Simulation summary

crystal; symmetry; method; shear modulus G [GPa]; Young's modulus E [GPa]; measured
Pt2NiSc3; P-3m1; r²SCAN; 45; 121; -
ZrSi2; P6222; r2SCAN+rVV10; 105; 251; ZrSi2 (Cmcm): Young's modulus = 268 GPa (293 K)
MoLa6O12; R-3; r²SCAN; 54; 141; -
Al2BaO4; P63/mcm; r²SCAN; 44; 114; -
In6Pt6Ni4Zr10Sb3Te; P1; r²SCAN; 56; 147; -
CrScCoO4; P4122; r²SCAN; 73; 194; -
YNa5Sb4Te10; I41/a; r²SCAN; 20; 50; -
Ni7Ta33Si8; I422; r²SCAN; 116; 297; -
Y6Zr21C26; Fm-3m; r²SCAN; 139; 338; -
SnTl2Te5; I4/mcm; r2SCAN+rVV10; 14; 35; -
MgTeO3; P6322; r2SCAN+rVV10; 28; 67; -
MoZnN2; P63/mmc; r²SCAN; 121; 317; -